First-principles data

FeNiB2 (Amm2), (010) surface, 8.6 Å film by PET-OMat-S (machine-learned potential) -> surface formation energy 2.84 J/m2
Li2TaNbO6 (No. 146), neutral tantalum vacancy defect (Vac_Ta), supercell size: 40 atoms, reference: pure elements by WC (remark: doubtful: it includes the strain energy of another functional's geometry) -> defect formation enthalpy ΔHf 18.16 eV
SrZrO3 (P4/mbm) by MACE-MPA-0+D3(BJ) (machine-learned potential) -> C44 86.19 GPa, Poisson's ratio (Voigt–Reuss–Hill average) 0.250, polycrystalline P-wave velocity 7.120 km/s, polycrystalline shear wave velocity 4.110 km/s, Debye temperature (elastic) 561.4 K; vs expt.: SrZrO3 (Pnma): Poisson's ratio = 0.25
LaRe2SiC (No. 63) by PW91 (remark: doubtful: it includes the strain energy of another functional's geometry) -> ΔHf -0.43 eV per atom
HfZrSnSe2S4, freestanding sheet by PBEsol (remark: doubtful) -> electron affinity (EA) 5.38 eV
MgAl2Si2 (No. 164), (11-20)-oriented surface, 8.1 Å thick film by PBEsol -> surface formation energy 1.00 J/m2
Ta5MoN6 (No. 162), neutral tantalum vacancy defect (Vac_Ta) (site 1 of 3), periodic cell with 36 atoms by PBE -> avg. 1NN radial relaxation around the defect (+ outward, − inward) 0.049 Å, maximum change in position of a host atom 0.157 Å
InGaAl2Sb4 (No. 25), neutral hydrogen interstitial (H_i), supercell size: 32 atoms, reference: pure elements by MACE-MPA-0+D3(BJ) (machine-learned potential) -> defect formation enthalpy ΔHf 0.89 eV
LaC2, thin film exposing the (110) face, approximately 14 Å thick by PBE -> length of lattice vector a 5.588 Å, unit-cell parameter b 6.575 Å, average nearest-neighbor distance ⟨dNN⟩ 1.744 Å, thickness d from the bottommost to the topmost atom 11.24 Å
W2S3Te (No. 156), neutral tungsten-on-tellurium antisite (W_Te), supercell size: 24 atoms, reference: pure elements by rev-vdW-DF2 -> defect formation enthalpy ΔHf 4.18 eV
SnPb2Si3Ge6 (No. 8) by PBEsol -> density ρ 5.715 g/cc, average nearest-neighbor distance ⟨dNN⟩ 2.494 Å, length of lattice vector a 13.77 Å, unit-cell parameter b 4.146 Å, c-axis lattice parameter 11.85 Å, conventional unit cell angle β 115.2 degrees
zinc-blende CdSe, (110)-oriented surface, 12.9 Å thick film by bond-order (force field) -> surface formation energy 0.75 J/m2
Si3CGe2 (No. 156), (11-20)-oriented surface, 5.5 Å thick film by PBEsol -> surface formation energy 0.80 J/m2
PbHgSeTe (No. 186), freestanding sheet, 2-layer stack by PBE+D3(BJ) (remark: doubtful: the gap is so narrow that the bands may be crossed or inverted) -> computed lowest direct bandgap 0.249 eV
InBi (Immm) by r2SCAN -> D(E) averaged from about 0.4 eV below to about 0.4 eV above EF 0.444 states/eV per atom
trigonal Te (No. 152), (0001)-oriented surface, 14.0 Å thick film by PBEsol -> surface formation energy 0.63 J/m2